Q: What does r²SCAN+rVV10 give for the band of the bend of CH bonded to two C and Ru (mixed with the skeletal bend at CH bonded to two C and Ru; the 5th highest in wavenumber of 8 such; one mode per cell) at the reacting site after the step Ru(chd)(CO)3 → Ru(chd)(CO)2* + CO (chd = 1,3-cyclohexadiene) on SiO2(101) (α-cristobalite, 4.9 single silanols/nm²) (in-plane cell area of 1.6 nm²) (remark: not checked against measurements; the product may have lower forms)?
A: The infrared band strength per cell for out-of-plane polarisation is 6.5 km/mol.

Q: What does r²SCAN+rVV10 give for the band of the umbrella of CH3 bonded to N (3 modes per cell) at the reacting site after the step O-H* + Hf(NEtMe)4 → O-Hf(NEtMe)3* + HNEtMe on Si(100)-(2×1), with one OH and one H on each dimer, and every OH on the same side of the row (1.2 nm² cell) (remark: not checked against measurements; the product may have lower forms)?
A: The infrared band strength per cell for out-of-plane polarisation is 0.7 km/mol.